According to r²SCAN, C on O's site next to Mg on Hf's site in monoclinic HfO2 (P21/c) has a metastable (+3/+2) level relative to the valence band maximum of 0.62 eV, a metastable acceptor ionization energy (0/-1) of 2.95 eV, a metastable (-1/-2) level relative to the valence band maximum of 2.96 eV, a metastable (-2/-3) level relative to the valence band maximum of 2.98 eV and a metastable (-3/-4) level relative to the valence band maximum of 3.15 eV.